DFT results

At the r2SCAN level, the (130) surface plane of DyPtAu in Cmcm shows a work function Φ of 3.85 eV.
At the r2SCAN level, Nb8Si in C2/m shows a formation energy per atom of -0.22 eV atom⁻¹.
According to r2SCAN, Be37Si5P26 in C222 has a ρ of 2.28 g/cm3, a signed distance to the hull of all other phases (positive above) of 45 meV atom⁻¹ and a cohesive energy per atom of 3.99 eV atom⁻¹.
At the r2SCAN level, LaY2GaO6 in P1 shows a formation energy per atom of -3.40 eV atom⁻¹.
According to r²SCAN+rVV10, PSe2 in P21 has a rigidity modulus of 9 GPa and an elastic modulus (E) of 23 GPa.
At the r2SCAN level, LaCu2Au4 in P63/mcm shows a total magnetic moment per atom of 0.00 Bohr magnetons per atom.
According to r2SCAN, Mn2IrH6 in R-3m has an average volume per atom of 8.0 Å3/atom.
According to r²SCAN+rVV10, CuFe2GeC2O4F12 in C2/m has an E(trial's own order) − E(lowest order found, collinear or not) of 9.3 meV per magnetic atom, a noncollinear stabilization energy with the crystal structure held fixed of 9.7 meV per magnetic atom, a stabilisation energy of non-collinear magnetic order with respect to the lowest-energy collinear order of 9.3 meV per magnetic atom, a noncoplanar energy gain ΔE vs. the lowest collinear or coplanar spin arrangement of 0.0 meV per magnetic atom and a ΔE = E(FM) − E(lowest order, noncollinear included) of 83 meV per magnetic atom.
At the r²SCAN+U+rVV10 level, SnMo2O6 in Cmmm (remark: the magnetic order is undecided) shows a total magnetic moment per atom of 0.00 Bohr magnetons per atom.
According to r2SCAN, Ca3Zr2As3 in I4/mmm has a highest magnetic moment on any atom of 0.32 Bohr magnetons, a magnetization of 0.00 T, a Fermi-level spin polarization magnitude of 0.00 % and a lowest energy among non-FM spin configurations, referenced to FM of -7.1 meV per magnetic atom.
According to r²SCAN+U, HfMoO4 in P-1 has a theoretical direct gap Eg^dir of 2.69 eV.
According to r2SCAN, NiPd2O3 in Pnma has an average volume per atom of 11.7 Å3/atom.